Simulation summary

When the (112̄0) face of ZnHgSeTe (P3m1, trigonal) (10.7 Å film) is calculated with MS1 (remark: doubtful: it includes the strain energy of another functional's geometry), the surface energy is 0.1 J/m2.
We ran r2SCAN meta-GGA on a neutral Ir-on-In antisite defect (Ir(In)) in In₄Ir₄Ba₃ (I4̄2m, tetragonal) (33-atom cell) and found that its mean outward shift of the defect site's first shell of neighbours is -0.119 Å and its largest shift of a host atom is 0.151 Å.
When the (11-20) surface of SrLaPd2As2 (P-3m1) (8.6 Å film) is calculated with r2SCAN meta-GGA, the work function is 3.9 eV.
When hexagonal CdSe is calculated with DD-PBE0, the calculated widest gap near the Fermi level is 1.309 eV and the calculated gap between filled and empty levels is 1.309 eV. In experiments on CdSe (P63mc), the band gap is 1.75 eV (hexagonal, 293 K).
We ran DFT (PBEsol) on the (001) face of NbTl₂CsTe₄ (I4̄2m, tetragonal) (13.5 Å film) and found that its ionization energy is 5.2 eV.
We ran optPBE-vdW on MnFe2Pt2Ni5 (C2/m) and found that its density of states within about 0.4 eV of the Fermi level is 1.013 states/eV per atom, its spin polarisation near the Fermi level is -28.10 % and its largest spin moment on one atom is 3.220 μB.
We ran DFT (PBEsol) on the (010) face of AlIrLa (Pnma, orthorhombic) (8.5 Å film) and found that its surface energy is 1.3 J/m2.
When a freestanding sheet of TaHf₂Se₆ is calculated with optB86b-vdW, the density of states within about 0.4 eV of the Fermi level is 0.384 states/eV per atom.
We ran r2SCAN+SOC on the (110) face of GaCu₂Zr (Fm3̄m, cubic) (4.3 Å film) and found that its calculated band gap is 0.0 eV.
We ran HSE06 hybrid DFT on the (001) surface of NbWMo2C2 (P21) (12.1 Å film) and found that its work function is 3.9 eV.
We ran r2SCAN+SOC on Hf2Zr2C3O (R-3m) and found that its density of states within about 0.4 eV of the Fermi level is 0.280 states/eV per atom.
When a neutral O interstitial in VCr2AlB4 (Pmmm) (32-atom cell) is calculated with r2SCAN meta-GGA, the largest shift of a host atom is 0.193 Å.